CuCr2S2Te2 (Cm)
functional: MACE-MPA-0 (machine-learned potential)
E<sub>form</sub>: -0.39 eV per atom